DFT results

With PBEsol, we obtain for an atomically thin sheet of rhombohedral graphite (C) [R-3m] (1 layer) (remark: doubtful: it includes the strain energy of another functional's geometry) a cleavage energy of 0.02 J/m2.
Calculations on a P substitutional on Sb (site 5 of 5) in Ga4Al4As3Sb5 [P1] (1 in 10) with r2SCAN (remark: doubtful: it includes the strain energy of another functional's geometry) yield a substitutional energy of -0.77 eV.
Calculations on Ti4GeSi7 [C2] with PBEsol yield an average DOS within approximately ±0.4 eV of the Fermi level of 0.354 states/eV per atom.
Calculations on the (100) CuAl5 surface [Cmmm] (5.9 Å film) with EAM (force field) yield an E_surf of 1.04 J/m2.